Simulation summary

- Nb<sub>3</sub>V<sub>2</sub>C<sub>2</sub>N<sub>3</sub> [P3m1], neutral N vacancy (next to 3 Nb and 3 V), 40-atom simulation cell: HISS electronic density of states near the Fermi level (within about 0.4 eV) 0.367 states/eV per atom
- Ti<sub>2</sub>W<sub>5</sub>C<sub>3</sub>N<sub>4</sub> [P3m1], P-on-N substitution (site 2 of 4), with 25% phosphorus: r2SCAN+SOC electronic density of states near the Fermi level (within about 0.4 eV) 0.363 states/eV per atom
- GeZrSSe<sub>3</sub> [P1]: rev-vdW-DF2 electronic density of states near the Fermi level (within about 0.4 eV) 0.258 states/eV per atom
- ε-Ni<sub>3</sub>N, neutral Ni vacancy, 24-atom simulation cell: r²SCAN electronic density of states near the Fermi level (within about 0.4 eV) 0.655 states/eV per atom
- Ca<sub>2</sub>CuO<sub>3</sub> [Immm], Y-on-Ca substitution, 1-in-10 replacement: HSE electronic density of states near the Fermi level (within about 0.4 eV) 0.125 states/eV per atom
- Ba2RhBiN [P4/mmm], B substituting for N, 1 in 6: HSE electronic density of states near the Fermi level (within about 0.4 eV) 0.355 states/eV per atom
- Cu<sub>3</sub>BiSe<sub>4</sub> [Pmm2]: r²SCAN electronic density of states near the Fermi level (within about 0.4 eV) 0.600 states/eV per atom
- Sr<sub>2</sub>PdGa<sub>3</sub> [P-6m2], neutral Ga antisite on the Pd site, 24-atom simulation cell: MGGAC electronic density of states near the Fermi level (within about 0.4 eV) 0.543 states/eV per atom
- Sc3Co2Zn3 [P31m]: r2SCAN+SOC electronic density of states near the Fermi level (within about 0.4 eV) 0.777 states/eV per atom
- Pd<sub>2</sub>Au<sub>5</sub>Zn [Pbam], neutral Au antisite on the Pd site, 32-atom simulation cell: HISS electronic density of states near the Fermi level (within about 0.4 eV) 0.200 states/eV per atom
- Pt<sub>2</sub>Zn<sub>3</sub>Sn<sub>2</sub> [P6<sub>3</sub>/mmc], Mg-on-Sn substitution, 1-in-12 replacement: optPBE-vdW electronic density of states near the Fermi level (within about 0.4 eV) 0.300 states/eV per atom
- Sr2Au3Sn4Ge [P-4m2]: optB86b-vdW electronic density of states near the Fermi level (within about 0.4 eV) 0.339 states/eV per atom